First-principles data

r2SCAN+SOC run on ordered Hf0.25Zr0.75Se0.25Te1.75 (space group Pm), v_Te^× center (site 2 of 7), supercell of 24 atoms finished: density of states within about 0.4 eV of the Fermi energy = 0.402 states/eV per atom